First-principles data

Formula, Space group, System, Method, Result
Co₂B (dicobalt boride), No. 140, "(101) facet, 6.4 Å thick film", LDA, density of states within about 0.2 eV of the Fermi energy 1.297 states/eV per atom; spin polarization near the Fermi level -57.86 %; largest on-site spin moment 1.178 μ_B
ZrNiAl, P-62m, "(10-10) surface, 6.0 Å film", LDA, density of states within about 0.2 eV of the Fermi energy 0.932 states/eV per atom
HfZrN2, P-6m2, "(11-20) surface, 9.5 Å film", PBE, density of states within about 0.2 eV of the Fermi energy 0.510 states/eV per atom
TiSi (titanium monosilicide), -, "(001)-oriented slab, t ≈ 10 Å, outermost Si atoms replaced with Sn", AM05, density of states within about 0.2 eV of the Fermi energy 0.623 states/eV per atom; spin polarization near the Fermi level -5.42 %; largest on-site spin moment 0.639 μ_B